At the RPBE//r²SCAN+rVV10 level, the reaction HfCp(NMe2)3 → Hf(C5H5)(NMe2)2* + NMe2* (dissociative adsorption) on bare monoclinic HfO2(-111) (1.31 nm² cell) (remark: r2SCAN+rVV10 missed its lab check on barriers; a higher saddle may lie on the way; the saddle covers only a later part of the step; the saddle may be that of another motion) shows an apparent barrier referenced to separated reactants of 1.15 eV and a reverse activation barrier Ea(rev) of 0.28 eV.
According to r²SCAN, interstitial N at the coincidence interface of tetragonal MoSi2(110) with bcc Ta(110) (one solute atom per 1.06 nm², matched at 3:7 surface cells, rotated by 24.7°, Ta strained by 1.4% and -3.1%) (remark: not checked against measurements; an idealized interface, with no sites tried inside the Ta; the conductor would break within itself first) has a free-surface segregation energy from an interstitial site in bulk MoSi2 (negative if bound) (solute on the Ta fracture surface) of -6.44 eV.
At the r²SCAN+rVV10 level, a single W adatom on Cu(111) with Zn in a quarter of its top layer (remark: this method missed its lab check on metal adatoms; the added element's arrangement is assumed) shows an adsorption energy referenced to the isolated gas-phase atom (negative if bound) of -3.230 eV.
At the r²SCAN+rVV10 level, the reaction Ge2H6(g) → GeH3* + GeH3* (dissociative adsorption; the two halves go to facing atoms of two dimer rows) at whichever two nearby dimer atoms give the lowest path (bare Ge and bare Ge) on clean Si(001)-2×1, with its top two layers of Ge (2.36 nm² cell) shows a Ge–Ge interatomic distance in the product geometry, shorter of the two new bonds of 2.42 Å and a newly formed Ge–Ge bond length in the product (longer of two) of 2.42 Å.
At the HSE06 on r²SCAN+rVV10 geometries level, polar orthorhombic (Pca21) Hf0.5Zr0.5O2 with Ga on 6.25% of the cation sites and compensating vacancies on 1.56% of the O sites (clamped to the polar phase's (001) plane at -1% biaxial strain, in its own lowest orientation, one quasi-random Hf15Zr15Ga2O63 cell) (remark: not checked against measurements) shows a shift of the highest occupied level from its position in the polar Pca2_1 film, using anion alignment of 0.00 eV and an anion-aligned conduction band edge, with the polar Pca21 film's conduction band edge as zero of 0.00 eV.
According to LAK on r²SCAN geometries, an O atom (bonded to 2 In and 2 Ga; 3.17 Å from the defect) at an O vacancy holding one H (charge +1; as H on metal; the missing O was bonded to 1 In, 1 Ga and 1 Zn; nearest metals Zn at 1.8 Å, Ga at 2.2 Å, In at 2.2 Å, Ga at 3.2 Å and Zn at 3.7 Å) in amorphous InGaZnO4 with a low mass density of 4.75 g cm⁻³ (remark: such values missed their lab check; a learned potential made the glass) has an oxygen-17 quadrupolar coupling C_Q of 3.38 MHz.
According to RPBE on rescaled r²SCAN geometries, an unsupported Ø 0.44 nm nanowire with [111] axial orientation, made of IrAl (Pm-3m) (6 atoms per repeat, as Al3Ir3) has a g(EF), electronic density of states per atom at the Fermi level of 0.904 states/(eV atom).
According to r²SCAN+rVV10, the band of the Si-H stretch of SiH bonded to two Cl and Ge (one mode per cell) at the reacting site after the step SiH2Cl2(g) → SiHCl2* + H* (at two bonded surface atoms (bare Ge and bare Ge)) on otherwise H-saturated Si(110) surface (1.3 nm² cell) (remark: the product may have lower forms) has a mean internuclear distance r of the bonds taking part in the stretch of 1.474 Å and a longitudinal Cartesian force constant between the bonded atoms of 17.7 eV/Å².
At the HSE level, the point defect Cr(i) in GaAl7N8 (Cm) (an ordered alloy) (remark: a lower state may be missing; a further charge may be stable; this method missed its lab check) shows a highest stable charge state of 3 e and a lowest stable charge state of 0.00 e.
According to transition-state theory on HSE06-D3(BJ)//r²SCAN+rVV10, the reaction [C7H17NO2Si]H* + Hf(NMe2)4 → [C7H17NO2Si]Hf(NMe2)3* + HNMe2 (Hf(NMe2)4 = tetrakis(dimethylamido)hafnium) at a full inhibitor layer of (3-aminopropyl)triethoxysilane (bound by APTES + H* → SiC7H18NO2* + C2H6O; 1.4 per nm²) on amorphous SiO2 with 4.1 OH/nm² (1.45 nm² cell, gas at 10 Pa) (remark: not checked against measurements; a higher saddle may lie on the way; one patch of a glass that a learned potential made; the slab has a lower form; with estimated vibrations) has a log10 of the site-normalized net reaction rate in s⁻¹ at 150 °C, with competing channels neglected of 1.1, a log10 of the site-normalized net reaction rate in s⁻¹ at 250 °C, with competing channels neglected of 0.4 and a log10 of the site-normalized net reaction rate in s⁻¹ at 350 °C, with competing channels neglected of -0.1.
At the CCSD(T)//ωB97X-D3(BJ) level, the protolytic elimination of HI from SiH2I2 + HCOOH to form SiH2IOCHO in the gas phase shows a ΔrH(298 K) of -9.2 kJ mol⁻¹.
At the r²SCAN+rVV10 level, N2 adsorbed on bare NiAl(110) (coverage 1.08 per nm², intact) shows a d_min(N_ads-Ni_surf) of 1.84 Å and a largest Δr(N–N) upon adsorption of 0.016 Å.